ωB97X-D3(BJ) gives the gas-phase oxidative addition Mo(EtCp)2 + HI → MoH(EtCp)2I a Hirshfeld charge on the Mo in the product of 0.39 e.